Simulation summary

compound, space group, system, functional, remark, result
CaZnGa2Al, I-4m2, -, r²SCAN, -, lowest optical phonon at the zone centre (negative if imaginary) 89.44 cm⁻¹
MgCdSc8Zr2, I4/mmm, -0.8% biaxial strain in the (110) plane, PET-OMat-S (machine-learned potential), without LO-TO splitting, highest zone-center phonon 248 cm⁻¹
MoGeO2, C2/m, -, MS0, doubtful: it includes the strain energy of another functional's geometry, formation energy -1.2 eV per atom
WNi2, Immm, -, PET-OMat-S (machine-learned potential), -, formation energy -0.1 eV per atom
Sr2OI2, Ibam, +1% biaxial strain in the (100) plane, r2SCAN+D4, -, static dielectric constant 10
Ag3BiSe4, P-43m, -, MS2, -, density of states within about 0.2 eV of the Fermi level 0.486 states/eV per atom
ordered Sn0.6Si0.3Ge0.1, R3m, -0.5% uniaxial strain along [11-20], r²SCAN, without LO-TO splitting, highest zone-center phonon 362 cm⁻¹
Cr3N, P6322, -4.5% biaxial strain in the (0001) plane, PBEsol, -, volume 9 Å³ per atom